{"compound": "SiH₃Cl adsorbed on hydroxylated m-HfO₂(-111), 2.3 terminal + 2.3 bridging OH nm⁻²", "system": "molecular adsorption, coverage 0.76 nm⁻²", "method": "RPBE-D3//r²SCAN+rVV10", "remark": "not checked against measurements; partly dissociated, with a bond stretched by over 18%; at best metastable, as a reacted form is lower in r2SCAN+rVV10", "adsorption energy E_ads (negative = exothermic) [eV]": -0.97}
{"compound": "Zr(NEtMe)4 adsorbed on bare Cu2O(111)", "system": "molecular adsorption, coverage 0.81 nm⁻²", "method": "RPBE-D3//r²SCAN+rVV10", "remark": "not checked against measurements; the surface is metastable, as it has a lower form", "adsorption energy E_ads (negative = exothermic) [eV]": -3.42}
{"compound": "CF₂O* on Rh(211)", "method": "optB88-vdW//rev-vdW-DF2", "remark": "the same calculation in rev-vdW-DF2 missed its lab check; some starts fell apart, so it may be short-lived", "E_ads (negative if bound) [eV]": -0.91, "formation energy relative to H₂O(g), CH₄(g), HF(g) and H₂(g) [eV]": 1.77}
{"compound": "MeOH adsorbed on α-cristobalite SiO2(101) with 2.4 OSiMe3 and 2.4 OH per nm²", "system": "molecular adsorption, coverage 0.61 nm⁻²", "method": "RPA+rSE@PBEsol//r²SCAN+rVV10", "remark": "not checked against measurements; one of several forms of this termination", "adsorption energy E_ads (negative = exothermic) [eV]": -0.74}
{"compound": "H₂O/Si(100) adsorption system, bare p(2×2) substrate with buckled dimers", "system": "molecular adsorption, coverage 0.85 nm⁻²", "method": "CCSD(T)-corrected RPA+rSE//r²SCAN+rVV10", "remark": "this method missed its lab check", "adsorption energy E_ads (negative = exothermic) [eV]": -0.88}
{"compound": "SiH(NMe2)3 adsorbed on hydroxylated wurtzite ZnO(10-10), with 3.0 terminal OH, 3.0 bridging OH and 3.0 H2O per nm²", "system": "molecular adsorption, coverage 0.75 nm⁻²", "method": "RPBE-D3//r²SCAN+rVV10", "remark": "not checked against measurements", "adsorption energy E_ads (negative = exothermic) [eV]": -0.79}
{"compound": "C₂H₄ on amorphous Al₂O₃ with fluorine at 7.2 per nm²", "system": "molecular adsorption, coverage 0.90 nm⁻²", "method": "r²SCAN+rVV10", "remark": "not checked against measurements; one small patch, and a learned potential made the glass; the surface is metastable, as it has a lower form", "adsorption energy E_ads (negative = exothermic) [eV]": -0.76}
{"compound": "W(C6H6)2 adsorbed on W(110)", "method": "RPBE//rev-vdW-DF2", "remark": "the same calculation in rev-vdW-DF2 missed its lab check", "E_ads (negative if bound) [eV]": -0.06, "formation energy (reference species: W(s), CH₄(g), H₂(g)) [eV]": 16.84}
{"compound": "atomic H adsorbed on θ-TaN(0001), with a full layer of NH in the places of the next N", "system": "coverage 1.12 per nm²", "method": "vdW-DF2", "remark": "not checked against measurements; an idealized termination", "adsorption energy E_ads (negative = exothermic) [eV]": -2.36, "adsorption energy with respect to 1/2 H₂(g) [eV]": 0.09}
{"compound": "AlBr₂I* on Al/Sc-terminated Al₃Sc(111)", "method": "r²SCAN+rVV10//rev-vdW-DF2", "remark": "the same calculation in rev-vdW-DF2 missed its lab check; some starts fell apart, so it may be short-lived", "E_ads (negative if bound) [eV]": -2.32, "formation energy relative to Al(s), HBr(g), HI(g) and H₂(g) [eV]": -5.34}
{"compound": "SiMe3Cl adsorbed on fluorinated bixbyite Y2O3(111), with 3.1 bridging F per nm²", "system": "molecular adsorption, coverage 0.52 nm⁻²", "method": "RPBE-D3//r²SCAN+rVV10", "remark": "not checked against measurements; at best metastable, as a reacted form is lower in r2SCAN+rVV10", "adsorption energy E_ads (negative = exothermic) [eV]": -0.85}
{"compound": "H₂ on I-precovered Ir(111) (5.8 I/nm²)", "system": "A = 1.03 nm²", "method": "optB88-vdW//rev-vdW-DF2", "remark": "the same calculation in rev-vdW-DF2 missed its lab check on clean surfaces; an adsorbed state may be short-lived; only a state on top of the layer, and a chemisorbed one may have been missed", "E_ads (negative if bound) [eV]": -0.13}
{"compound": "CO_ad on the NiAl(110) facet terminated by both Al and Ni and already bearing Al(CH₃) at a surface density of 5.3 nm⁻²", "system": "A = 0.94 nm²", "method": "optB88-vdW//rev-vdW-DF2", "remark": "the same calculation in rev-vdW-DF2 missed its lab check on clean surfaces", "E_ads (negative if bound) [eV]": -1.29, "change in adsorption energy relative to the clean surface (positive = weaker binding) [eV]": -0.06}
{"compound": "HfF₄ adsorbed on the clean m-WO₃(001) surface", "system": "molecular adsorption, coverage 0.92 nm⁻²", "method": "ωB97M-V//r²SCAN+rVV10", "remark": "not checked against measurements; partly dissociated, with a bond stretched by over 18%", "adsorption energy E_ads (negative = exothermic) [eV]": -1.99}
{"compound": "TiBr₄ adsorption complex on clean Co(0001)", "system": "molecular adsorption, coverage 1.19 nm⁻²", "method": "r²SCAN+rVV10", "remark": "this method missed its lab check", "adsorption energy E_ads (negative = exothermic) [eV]": -3.35}
{"compound": "CH₃NCH₂ adsorbed on the NiSi (010) facet terminated by nickel and silicon (b axis shortest, c axis longest)", "method": "RPBE//rev-vdW-DF2", "remark": "the same calculation in rev-vdW-DF2 missed its lab check", "E_ads (negative if bound) [eV]": -1.50, "E_form (ref. CH₄(g), NH₃(g), H₂(g)) [eV]": 1.82}
{"compound": "Mo(CO)₆ on H-precovered Mo(110) (11.4 H/nm²)", "system": "A = 1.75 nm²", "method": "RPBE//rev-vdW-DF2", "remark": "the same calculation in rev-vdW-DF2 missed its lab check on clean surfaces", "E_ads (negative if bound) [eV]": -1.01, "change in adsorption energy relative to the clean surface (positive = weaker binding) [eV]": 1.04}
{"compound": "NiCp(NO) adsorbed on Ni(111)", "method": "rev-vdW-DF2", "remark": "this method missed its lab check", "E_ads (negative if bound) [eV]": -2.17, "formation energy relative to Ni(s), CH₄(g), NH₃(g), H₂O(g) and H₂(g) [eV]": 7.02}
{"compound": "HfCl₄ on bare beta-Si₃N₄(0001)", "system": "molecular adsorption, coverage 0.67 nm⁻²", "method": "RPA@PBEsol//r²SCAN+rVV10", "remark": "not checked against measurements; partly dissociated, with a bond stretched by over 18%; the surface is metastable, as it has a lower form", "adsorption energy E_ads (negative = exothermic) [eV]": -5.72}
{"compound": "Hacac adsorbed on Al/Ir-terminated IrAl(110)", "system": "Hacac: acetylacetone (enol)", "method": "RPBE//rev-vdW-DF2", "remark": "the same calculation in rev-vdW-DF2 missed its lab check", "E_ads (negative if bound) [eV]": 0.11, "E_form (ref. CH₄(g), H₂O(g), H₂(g)) [eV]": 6.23}
{"compound": "hexafluorobutadiene adsorbed on TiN(111), with a full layer of O in the places of the next N, and H on one O in three", "system": "molecular adsorption, coverage 1.08 nm⁻²", "method": "rev-vdW-DF2", "remark": "not checked against measurements; an idealized termination; at best metastable, as a reacted form is lower in r2SCAN+rVV10", "adsorption energy E_ads (negative = exothermic) [eV]": -0.54}
{"compound": "CH₃C(CH₂)CH₃* on Ru(0001)", "method": "rev-vdW-DF2", "remark": "this method missed its lab check", "E_ads (negative if bound) [eV]": -1.48, "formation energy relative to CH₄(g) and H₂(g) [eV]": 1.82}
{"compound": "SiCl3OCH3 adsorbed on Si-terminated NbSi2(10-12)", "method": "r²SCAN+rVV10//rev-vdW-DF2", "remark": "the same calculation in rev-vdW-DF2 missed its lab check", "E_ads (negative if bound) [eV]": -0.51, "formation energy with gas-phase CH₄, H₂O, SiH₄, HCl and H₂ molecules as reference [eV]": -2.79}
{"compound": "SiCl4 adsorbed on bare Cu(100)", "system": "coverage 0.99 per nm², intact", "method": "vdW-DF2", "remark": "the same calculation in r2SCAN+rVV10 missed its lab check; at best metastable, as a reacted form is lower in r2SCAN+rVV10", "adsorption energy E_ads (negative = exothermic) [eV]": -0.38}